Calculated properties

When Zr substituting for one Ni atom 1.7 Å beneath the (100) surface of ferromagnetic Ni is calculated with rev-vdW-DF2, the height of Zr relative to the top atomic plane of the clean surface is -1.55 Å, the Zr off-centering distance is 0.14 Å, the minimum Zr–Ni interatomic distance is 2.51 Å, the QTAIM charge of Zr is 1.39 e, the change in the slab's total magnetization is -3.7 μ_B and the largest host-lattice atomic displacement u$_{max}$ is 0.22 Å.
When Zr_Si in WSi$_{2}$(112) (tetragonal phase, Si termination, depth 0.5 Å) (Zr shifts off the site during geometry optimization) is calculated with rev-vdW-DF2, the height of Zr relative to the top atomic plane of the clean surface is 0.43 Å, the Zr off-centering distance is 1.45 Å, the minimum Zr–Si interatomic distance is 2.60 Å, the minimum Zr–W interatomic distance is 2.84 Å, the QTAIM charge of Zr is 1.19 e and the largest host-lattice atomic displacement u$_{max}$ is 0.78 Å.
We ran rev-vdW-DF2 on substitutional Zr on one Si site 1.9 Å below the Si-terminated PtSi(011) surface (b < a < c setting) and found that its height of Zr relative to the top atomic plane of the clean surface is -1.96 Å, its Zr off-centering distance is 0.55 Å, its minimum Zr–Pt interatomic distance is 2.64 Å, its minimum Zr–Si interatomic distance is 2.89 Å, its QTAIM charge of Zr is 1.70 e and its largest host-lattice atomic displacement u$_{max}$ is 1.01 Å.
When a single Zr-for-Si substitution 2.1 Å under the terminating Sc plane of ScSi(010) (axes c < a < b, Zr relaxes off the site) is calculated with rev-vdW-DF2 (remark: a host atom moved far off its site), the height of Zr relative to the top atomic plane of the clean surface is -1.48 Å, the Zr off-centering distance is 0.88 Å, the minimum Zr–Si interatomic distance is 2.71 Å, the minimum Zr–Sc interatomic distance is 2.80 Å, the QTAIM charge of Zr is -0.13 e and the largest host-lattice atomic displacement u$_{max}$ is 1.47 Å.